1. zinc-blende lithium bromide, Te_Br center, 1 in 27: DFT (PBEsol) net magnetic moment of the simulation cell (spin only) 1 Bohr magnetons, largest on-site spin moment 0.466 Bohr magnetons
2. yttrium scandium indium nitride YScInN3 (space group P4/nmm), V_N⁰ center (next to 1 In and 5 Y), 48-atom cell: DFT (PBEsol) (remark: doubtful) net magnetic moment of the simulation cell (spin only) 0.333 Bohr magnetons, largest on-site spin moment 0.023 Bohr magnetons
3. cesium lithium bismuth chloride Cs2LiBiCl6 (space group Fm-3m), Zr_Bi center, 1 in 4: DFT (PBEsol) net magnetic moment of the simulation cell (spin only) 0.957 Bohr magnetons, largest on-site spin moment 0.564 Bohr magnetons
4. 2H delafossite copper aluminum oxide, Zr_Cu center, 1 in 8: LDA+SOC net magnetic moment of the simulation cell (spin only) 1.006 Bohr magnetons, largest on-site spin moment 0.331 Bohr magnetons, maximum absolute site-resolved orbital moment m_orb 0.035 Bohr magnetons
5. Sr2Sb2O2S3 (space group C2/m), neutral Sb interstitial, 27-atom cell: r2SCAN meta-GGA net magnetic moment of the simulation cell (spin only) 1 Bohr magnetons, largest on-site spin moment 0.147 Bohr magnetons
6. barium calcium tin selenide Ba2CaSnSe4 (space group P2/m), Bi_Se center (next to 3 Ba, 1 Ca and 2 Sn), 1 in 16: r2SCAN meta-GGA net magnetic moment of the simulation cell (spin only) 1 Bohr magnetons, largest on-site spin moment 0.239 Bohr magnetons
7. L12 CrPt3, Co_Cr center, 1 in 8: HSE12s (remark: doubtful) net magnetic moment of the simulation cell (spin only) 29.62 Bohr magnetons
8. calcium indium lead bromide CaIn2PbBr6 (space group R3), V_In⁰ center (site 2 of 2), 30-atom cell: mTASK net magnetic moment of the simulation cell (spin only) 1 Bohr magnetons, largest on-site spin moment 0.425 Bohr magnetons
9. Be3HgZn2Te6 (space group P3m1), neutral Be vacancy (site 2 of 3), 36-atom cell: DFT (PBEsol) (remark: doubtful) net magnetic moment of the simulation cell (spin only) 0.198 Bohr magnetons, largest on-site spin moment 0.025 Bohr magnetons
10. Cd2SeTe (space group Pmc2_1), As_Se center, 1 in 8: r2SCAN meta-GGA (remark: doubtful) net magnetic moment of the simulation cell (spin only) 0.257 Bohr magnetons, largest on-site spin moment 0.067 Bohr magnetons
11. Ge2As2Te5 (space group P-3m1), Re substituting for Ge, 12.5% Re: DFT-LDA (remark: doubtful: the moment doesn't fit the electron count, so bands are partly filled on this k-mesh) net magnetic moment of the simulation cell (spin only) 1.205 Bohr magnetons, largest on-site spin moment 0.524 Bohr magnetons
12. W2STe3 (space group P-3m1), Nb_W center (next to 6 Te), 25% Nb: DFT-LDA (remark: doubtful: the moment doesn't fit the electron count, so bands are partly filled on this k-mesh) net magnetic moment of the simulation cell (spin only) 0.569 Bohr magnetons, largest on-site spin moment 0.207 Bohr magnetons
13. HBiSe2O6 (space group Cmc2_1), Bi_Se⁰ center (site 2 of 2), 60-atom cell: rVV10 net magnetic moment of the simulation cell (spin only) 1 Bohr magnetons, largest on-site spin moment 0.144 Bohr magnetons
14. Pb4AsI5 (space group P-1), neutral Pb vacancy (next to 1 As and 5 I), 30-atom cell: MS-PBEl (remark: doubtful: the moment doesn't fit the electron count, so bands are partly filled on this k-mesh) net magnetic moment of the simulation cell (spin only) 0.501 Bohr magnetons, largest on-site spin moment 0.120 Bohr magnetons
15. Ra2YOsO6 (space group I4/mmm), neutral Y-on-Ra antisite, 40-atom cell: r2SCAN meta-GGA (remark: not the ground state) net magnetic moment of the simulation cell (spin only) 11 Bohr magnetons, largest on-site spin moment 1.498 Bohr magnetons
16. Mg2BiAsO6 (space group Cmcm), Cl_O center (4-fold site), 1 in 24: SCAN+rVV10 (remark: doubtful: the moment doesn't fit the electron count, so bands are partly filled on this k-mesh) net magnetic moment of the simulation cell (spin only) 0.629 Bohr magnetons, largest on-site spin moment 0.112 Bohr magnetons
17. TaRu2In intermetallic (space group P4/mmm), Ge_In center, 1 in 8: r2SCAN+D3(BJ)-ATM (remark: doubtful: the moment doesn't fit the electron count, so bands are partly filled on this k-mesh) net magnetic moment of the simulation cell (spin only) 1.397 Bohr magnetons, largest on-site spin moment 0.113 Bohr magnetons
18. angelellite (Fe4As2O11), V_Fe⁰ center (site 2 of 2), 34-atom cell: r2SCAN meta-GGA (remark: not the ground state) net magnetic moment of the simulation cell (spin only) 32 Bohr magnetons, largest on-site spin moment 4.019 Bohr magnetons
19. SiS2 (silicon disulfide) (space group P2_1/c), Ga_Si center, 1 in 12: rVV10 net magnetic moment of the simulation cell (spin only) 0.905 Bohr magnetons, largest on-site spin moment 0.100 Bohr magnetons
20. MgGe2O5 (space group C2/c), Al_Ge center (4-fold site), 1 in 8: DFT-LDA (remark: doubtful) net magnetic moment of the simulation cell (spin only) 0.347 Bohr magnetons, largest on-site spin moment 0.074 Bohr magnetons
21. CsRbTe (space group F-43m), neutral Cs vacancy, 24-atom cell: SOGGA net magnetic moment of the simulation cell (spin only) 0.999 Bohr magnetons, largest on-site spin moment 0.068 Bohr magnetons
22. CsMgBr3 (space group P63/mmc), neutral Mg vacancy, 30-atom cell: r2SCAN meta-GGA net magnetic moment of the simulation cell (spin only) 1.985 Bohr magnetons, largest on-site spin moment 0.204 Bohr magnetons
23. Fe3B7O13Cl (iron chlorine boracite) (space group R3c), V_B⁰ center (site 2 of 3), 48-atom cell: r2SCAN+rVV10 net magnetic moment of the simulation cell (spin only) 27 Bohr magnetons, largest on-site spin moment 3.697 Bohr magnetons
24. AlN (space group F-43m), Li substituting for Al, 1 in 27: r2SCAN+rVV10 net magnetic moment of the simulation cell (spin only) 2 Bohr magnetons, largest on-site spin moment 0.322 Bohr magnetons
25. titanium chromium gallium sulfide Ti2Cr2GaS8 (space group Imm2), Se_S center (next to 2 Cr, 1 Ga and 1 Ti), 1 in 16: M06-SX net magnetic moment of the simulation cell (spin only) 14 Bohr magnetons, largest on-site spin moment 3.163 Bohr magnetons
26. NbGe2 (niobium digermanide) (space group P3_212), Mn_Nb center, 1 in 9: optB86b-vdW (remark: doubtful) net magnetic moment of the simulation cell (spin only) 1.742 Bohr magnetons
27. rubidium gold bromide Rb4AuBr3 (space group Cmmm), V_Rb⁰ center (next to 1 Au and 5 Br), 32-atom cell: AM05 net magnetic moment of the simulation cell (spin only) 0.994 Bohr magnetons, largest on-site spin moment 0.338 Bohr magnetons
28. indium gallium aluminum phosphide In3Ga2AlP6 (space group Pm), V_In⁰ center (site 3 of 3), 24-atom cell: r2SCAN meta-GGA (remark: doubtful) net magnetic moment of the simulation cell (spin only) 0.985 Bohr magnetons
29. bismuth tantalum oxide Bi4Ta2O11 (space group P-1), Cd_Bi center (site 3 of 4), 1 in 8: optB88-vdW net magnetic moment of the simulation cell (spin only) 1 Bohr magnetons, largest on-site spin moment 0.160 Bohr magnetons
30. Al7NAs6 (space group R3), V_Al⁰ center (site 3 of 3), 42-atom cell: r2SCAN meta-GGA (remark: doubtful: the moment doesn't fit the electron count, so bands are partly filled on this k-mesh) net magnetic moment of the simulation cell (spin only) 1.5 Bohr magnetons, largest on-site spin moment 0.292 Bohr magnetons
31. zinc iridium fluoride ZnIrF6 (space group R-3), Cu_i⁰ center, 32-atom cell: SOGGA net magnetic moment of the simulation cell (spin only) 3 Bohr magnetons, largest on-site spin moment 0.491 Bohr magnetons
32. Mg3BN3 (magnesium boron nitride) (space group P4/mmm), B_i⁰ center, 56-atom cell: BEEF-vdW net magnetic moment of the simulation cell (spin only) 1 Bohr magnetons, largest on-site spin moment 0.067 Bohr magnetons